According to GGA-PBEsol, Ru substituting for Si at the (112)[1-10] symmetric tilt grain boundary in C11b WSi2 (one solute atom per 0.82 nm²) (remark: not checked against measurements) has a Rice-Wang strengthening energy per solute atom (positive = strengthening, negative = embrittling), solute in its most stable site on either fracture surface of 0.02 eV.